First-principles data

According to WC, cubic perovskite CaHfO3 [Pm-3m] has a theoretical band-gap energy of 3.63 eV.